{"compound": "Al2SiO5 on GaN(0001)", "system": "Ga atom (bonded to 3 N at 1.90 to 1.94 Å and 1 S at 2.25 Å; bonded to the added S; 1.6 Å into the GaN from the interface at the N face (000-1) of GaN) at an N dangling bond (backed by three Ga) with S in place of the N (charge 0; 0.6 Å into the GaN from the interface at the N face (000-1) of GaN) in a stack", "method": "HSE06 ΔSCF", "remark": "atoms' shifts narrowly missed their lab check; one small model of the interface", "Ga 2p XPS chemical shift relative to the average binding energy inside defect-free GaN [eV]": -0.09}
{"compound": "α-quartz SiO2(0001) with a geminal silanol density of 9.7 nm⁻²", "system": "etch step (*O)SiF3 + HCl(g) + NH3(g) → *OH + NH3(g) + SiClF3(g) (HCl breaking the last Si-O back bond, with NH3 as the proton's relay; once the site has reacted with 1 HF), 1.44 nm² surface cell", "method": "r²SCAN+rVV10", "remark": "this method missed its lab check on barriers; a barrierless path may exist; a higher saddle may lie on the way; the saddle covers only a later part of the step; the saddle covers only part of the step", "energy barrier for the back reaction from the adsorbed product complex [eV]": 0.43}